Computed values

Formula	Case	Theory	Remark	Result
surface reaction Al(iPr-amd)(CH3)2(a) → Al(CH3)2(a) + iPr-amd(a) on a slab of Al-terminated NiAl(100)	iPr-amd: N,N'-diisopropylacetamidinate	harmonic transition-state theory on RPBE//rev-vdW-DF2	the reactant is unbound in this method, so this means little	log10 kf(200 °C) in s⁻¹ 8.8; log10 kf(300 °C) in s⁻¹ 9.7; log10 kf(400 °C) in s⁻¹ 10.3
reaction Ir(EtCp)(CO)2* + O* → Ir(cyclo[C(CHCH3)CHCHCHCH])(CO)2* + OH* on Ir(111) precovered with 7.4 O per nm²	lateral cell area: 1.61 nm²	harmonic transition-state theory on optB88-vdW//rev-vdW-DF2	the same calculation in rev-vdW-DF2 missed its lab check on clean surfaces' barriers; may be too fast, as any rise to the separated fragments isn't counted	log10(kf/s⁻¹) at 200 °C, per site at unit coverages 2.1; log10(kf/s⁻¹) at 300 °C, per site at unit coverages 4.0; log10(kf/s⁻¹) at 400 °C, per site at unit coverages 5.3
*CH3C(CH)CH3 → *CH3C(C)CH3 + *H on Mo5Si3(110) (Si-terminated)	-	harmonic transition-state theory on optB88-vdW//rev-vdW-DF2	the same calculation in rev-vdW-DF2 missed its lab check on barriers	log10 kf(200 °C) in s⁻¹ 6.5; log10 kf(300 °C) in s⁻¹ 7.8; log10 kf(400 °C) in s⁻¹ 8.7; log10 of the site-normalized backward rate constant in s⁻¹ at unit coverages, 300 °C 4.2
the reaction Ru(cymene)(chd)* + O* → Ru(cymene)* + cyclo[CH(O)CH2CH2CHCHCH]* on Ru(10-15)	chd: 1,3-cyclohexadiene, cymene: p-cymene	harmonic transition-state theory on RPBE//rev-vdW-DF2	an adsorbate's ring lies on the surface, and has nearly left its metal; the barrier may be far too high, as the path may not begin at the reactant's lowest pose; only an estimate, as no saddle converged	log10(kf/s⁻¹) at 200 °C, per site at unit coverages -0.8; log10(kf/s⁻¹) at 300 °C, per site at unit coverages 1.7; log10(kf/s⁻¹) at 400 °C, per site at unit coverages 3.5; log10 of the site-normalized backward rate constant in s⁻¹ at unit coverages, 300 °C 8.2
H abstraction from CH3OH* to give CH3O* and H* on Mo(321) bearing 1.2 PhEt per nm²	1.67 nm² cell, PhEt: ethylbenzene	harmonic transition-state theory on RPBE//rev-vdW-DF2	-	log10 kf(200 °C) in s⁻¹ 11.6; log10 kf(300 °C) in s⁻¹ 11.9; log10 kf(400 °C) in s⁻¹ 12.1; log10 of the site-normalized backward rate constant in s⁻¹ at unit coverages, 300 °C -4.5
SiCH3(ads) → CH3(ads) + Si(ads) on the Pt(111) surface	-	harmonic transition-state theory on r²SCAN+rVV10//rev-vdW-DF2	the same calculation in rev-vdW-DF2 missed its lab check on barriers	log10 kf(200 °C) in s⁻¹ -4.7; log10 kf(300 °C) in s⁻¹ -1.7; log10 kf(400 °C) in s⁻¹ 0.4; log10 of the site-normalized backward rate constant in s⁻¹ at unit coverages, 300 °C 4.6
surface reaction CHCCHCHC* → CHCCH* + CHC* on the N termination of ε-phase TaN(10-11)	-	harmonic transition-state theory on optB88-vdW//rev-vdW-DF2	the same calculation in rev-vdW-DF2 missed its lab check on barriers; the barrier may be far too high, as the path may not begin at the reactant's lowest pose	log10 kf(200 °C) in s⁻¹ 3.6; log10 kf(300 °C) in s⁻¹ 5.4; log10 kf(400 °C) in s⁻¹ 6.7; log10 of the site-normalized backward rate constant in s⁻¹ at unit coverages, 300 °C 3.1
the reaction Rh(EtCp)(cod)* + H* → Rh(cod)* + EtCpH* on Rh(111) precovered with 10.2 H per nm²	1.57 nm² cell, EtCpH: 1-ethylcyclopentadiene, cod: 1,5-cyclooctadiene	harmonic transition-state theory on RPBE//rev-vdW-DF2	the barrier may be too high, as the path starts above the reactants' lowest state; the path may rise further; a lower path may have been missed; only an estimate, as no saddle converged; may be too fast, as any rise to the separated fragments isn't counted	log10(kf/s⁻¹) at 200 °C, per site at unit coverages -1.7; log10(kf/s⁻¹) at 300 °C, per site at unit coverages 0.9; log10(kf/s⁻¹) at 400 °C, per site at unit coverages 2.6
the reaction Ni(CH2CHCH2)2* → Ni(CH2CHCH2)* + CH2CHCH2* on Ni/Si-terminated NiSi(010) (axes b < a < c)	-	harmonic transition-state theory on rev-vdW-DF2	this method missed its lab check on barriers	log10 kf(200 °C) in s⁻¹ 9.3; log10 kf(300 °C) in s⁻¹ 10.2; log10 kf(400 °C) in s⁻¹ 10.8; log10 of the site-normalized backward rate constant in s⁻¹ at unit coverages, 300 °C 0.8; log10 of the reactive sticking coefficient at 300 °C 0.0
the reaction SiH3N(CH3)2* → N(CH3)2* + SiH3* on Si-terminated tetragonal MoSi2(112) precovered with 4.0 N(CH3)2 per nm²	1.24 nm² cell	harmonic transition-state theory on optB88-vdW//rev-vdW-DF2	the same calculation in rev-vdW-DF2 missed its lab check on clean surfaces' barriers; the surface itself rearranges; DFT didn't follow the whole path; may be too fast, as any rise to the separated fragments isn't counted	log10 kf(200 °C) in s⁻¹ -9.5; log10 kf(300 °C) in s⁻¹ -6.1; log10 kf(400 °C) in s⁻¹ -3.8; log10 γ (reaction probability per gas-phase collision with the surface, no blocking by the layer, 300 °C) -18.3
reaction HfCp(NH)* → Hf(NH)* + (Cp)* on Hf/N-terminated HfN(100)	-	harmonic transition-state theory on RPBE//rev-vdW-DF2	-	log10 kf(200 °C) in s⁻¹ -6.3; log10 kf(300 °C) in s⁻¹ -2.9; log10 kf(400 °C) in s⁻¹ -0.5; log10 of the site-normalized backward rate constant in s⁻¹ at unit coverages, 300 °C 7.2
the reaction AlCl* + H* → Al* + HCl* on Al/Cu-terminated η2-CuAl(001) (axes b < c < a)	-	harmonic transition-state theory on rev-vdW-DF2	this method missed its lab check on barriers	log10(kf/s⁻¹) at 200 °C, per site at unit coverages -5.5; log10(kf/s⁻¹) at 300 °C, per site at unit coverages -2.2; log10(kf/s⁻¹) at 400 °C, per site at unit coverages 0.1; log10 of the site-normalized backward rate constant in s⁻¹ at unit coverages, 300 °C 10.6
H2* + F* → HF* + H* on RuAl (110), mixed Al–Ru terminated surface	-	harmonic transition-state theory on r²SCAN+rVV10//rev-vdW-DF2	the same calculation in rev-vdW-DF2 missed its lab check on barriers; DFT didn't follow the whole path; the saddle is mainly another motion than the bond's breaking; the slab's lower magnetic state isn't used	log10(kf/s⁻¹) at 200 °C, per site at unit coverages 0.4; log10(kf/s⁻¹) at 300 °C, per site at unit coverages 2.6; log10(kf/s⁻¹) at 400 °C, per site at unit coverages 4.2; log10 of the site-normalized backward rate constant in s⁻¹ at unit coverages, 300 °C 8.6
dissociation of adsorbed MoF6 into adsorbed MoF5 and F on the Mo-covered, Si-terminated Mo3Si(110) surface (17.7 Mo nm⁻²)	lateral cell area: 1.35 nm²	harmonic transition-state theory on r²SCAN+rVV10//rev-vdW-DF2	the same calculation in rev-vdW-DF2 missed its lab check on clean surfaces' barriers; it may split as it lands; no saddle, as the path falls straight to the products; may be too fast, as any rise to the separated fragments isn't counted	log10 kf(200 °C) in s⁻¹ 12.4; log10 kf(300 °C) in s⁻¹ 12.5; log10 kf(400 °C) in s⁻¹ 12.5
the reaction SiH4* → SiH3* + H* on Si-terminated CoSi2(111) precovered with 3.4 (EtCp) per nm²	1.49 nm² cell	harmonic transition-state theory on RPBE//rev-vdW-DF2	the layer has a lower arrangement that the search missed; the barrier may be too high, as the path starts above the reactants' lowest state; DFT didn't follow the whole path; the reactant is unbound in this method, so this means little	log10 kf(200 °C) in s⁻¹ 1.2; log10 kf(300 °C) in s⁻¹ 2.9; log10 kf(400 °C) in s⁻¹ 4.0
reaction Al(CH3CH(CH2)CH3)2* + Ni(tmeda)Cl2* → Al(CH3CH(CH2)CH3)2Cl* + Ni(tmeda)Cl* on Al-terminated Ni2Al3(10-11)	tmeda: tetramethylethylenediamine	harmonic transition-state theory on r²SCAN+rVV10//rev-vdW-DF2	the same calculation in rev-vdW-DF2 missed its lab check on barriers; only an estimate, as no saddle converged	log10(kf/s⁻¹) at 200 °C, per site at unit coverages -0.9; log10(kf/s⁻¹) at 300 °C, per site at unit coverages 1.2; log10(kf/s⁻¹) at 400 °C, per site at unit coverages 2.6; log10 of the site-normalized backward rate constant in s⁻¹ at unit coverages, 300 °C -2.0
bromine transfer from adsorbed SiBr3CH3 to the Si-terminated HfSi(210) surface (b < c < a setting) to form adsorbed SiBr2CH3	-	harmonic transition-state theory on RPBE//rev-vdW-DF2	the saddle is mainly another motion than the bond's breaking	log10 kf(200 °C) in s⁻¹ 10.2; log10 kf(300 °C) in s⁻¹ 10.6; log10 kf(400 °C) in s⁻¹ 10.8; log10 of the site-normalized backward rate constant in s⁻¹ at unit coverages, 300 °C -4.9; log10 of the reactive sticking coefficient at 300 °C -7.4
reaction Al(N(CH3)2)(dmap)* → Al(N(CH3)2)* + dmap* on Al/Cu-terminated θ-CuAl2(101)	dmap: 1-dimethylamino-2-propoxide	harmonic transition-state theory on RPBE//rev-vdW-DF2	DFT didn't follow the whole path	log10 kf(200 °C) in s⁻¹ 3.1; log10 kf(300 °C) in s⁻¹ 5.1; log10 kf(400 °C) in s⁻¹ 6.5; log10 of the site-normalized backward rate constant in s⁻¹ at unit coverages, 300 °C 8.9
reaction Si3H8* → SiH3SiHSiH3* + H* on Si-terminated IrSi(011) (axes b < a < c) precovered with 4.4 PF3 per nm²	lateral cell area: 1.57 nm²	harmonic transition-state theory on rev-vdW-DF2	this method missed its lab check on clean surfaces' barriers	log10 kf(200 °C) in s⁻¹ -2.6; log10 kf(300 °C) in s⁻¹ -0.4; log10 kf(400 °C) in s⁻¹ 1.1; log10 γ (reaction probability per gas-phase collision with the surface, no blocking by the layer, 300 °C) -14.0
reaction SiH3N(CH3)2* → SiH2N(CH3)2* + H* on Ru/Si-terminated CsCl-type RuSi(110) with 4.1 N(CH3)2 per nm² preadsorbed	lateral cell area: 0.97 nm²	harmonic transition-state theory on r²SCAN+rVV10//rev-vdW-DF2	the same calculation in rev-vdW-DF2 missed its lab check on clean surfaces' barriers; the surface itself rearranges; the layer rearranges into a higher form than its reference, and a lower one may exist; a pose with a barely broken bond is lower; an adsorbed state may be short-lived; an earlier saddle may be higher; may be too fast, as any rise to the separated fragments isn't counted	log10 kf(200 °C) in s⁻¹ 10.7; log10 kf(300 °C) in s⁻¹ 11.1; log10 kf(400 °C) in s⁻¹ 11.3
surface reaction H2O(ads) → OH(ads) + H(ads) on Al/Rh-terminated RhAl(110) initially covered with AlCl at 3.0 per nm²	lateral cell area: 1.01 nm²	harmonic transition-state theory on r²SCAN+rVV10//rev-vdW-DF2	the same calculation in rev-vdW-DF2 missed its lab check on clean surfaces' barriers; the search may have missed a lower arrangement of the layer	log10 kf(200 °C) in s⁻¹ 7.1; log10 kf(300 °C) in s⁻¹ 8.0; log10 kf(400 °C) in s⁻¹ 8.7; log10 of the site-normalized backward rate constant in s⁻¹ at unit coverages, 300 °C 1.7
the reaction Al(C2H5)F2* → AlF2* + C2H5* on Al-terminated D023-ZrAl3(110)	-	harmonic transition-state theory on r²SCAN+rVV10//rev-vdW-DF2	the same calculation in rev-vdW-DF2 missed its lab check on barriers	log10 kf(200 °C) in s⁻¹ 7.6; log10 kf(300 °C) in s⁻¹ 8.5; log10 kf(400 °C) in s⁻¹ 9.2; log10 of the site-normalized backward rate constant in s⁻¹ at unit coverages, 300 °C 12.4; log10 of the reactive sticking coefficient at 300 °C 0.0
the reaction Ti(HN(CH3)2)(N(CH3)2)Cp(NH)* → Ti(N(CH3)2)Cp(NH)* + HN(CH3)2* on N/Ti-terminated TiN(100)	-	harmonic transition-state theory on optB88-vdW//rev-vdW-DF2	the same calculation in rev-vdW-DF2 missed its lab check on barriers	log10 kf(200 °C) in s⁻¹ 10.6; log10 kf(300 °C) in s⁻¹ 11.2; log10 kf(400 °C) in s⁻¹ 11.5; log10 of the site-normalized backward rate constant in s⁻¹ at unit coverages, 300 °C -0.6
Al(CH3)3* → Al(CH3)2* + CH3* on Al/Al3Ta(110) (Al-terminated substrate, 17.2 added Al/nm²)	lateral cell area: 1.4 nm²	harmonic transition-state theory on RPBE//rev-vdW-DF2	the surface itself rearranges	log10 kf(200 °C) in s⁻¹ 9.7; log10 kf(300 °C) in s⁻¹ 10.2; log10 kf(400 °C) in s⁻¹ 10.5; log10 of the site-normalized backward rate constant in s⁻¹ at unit coverages, 300 °C 10.5; log10 of the reactive sticking coefficient at 300 °C -7.2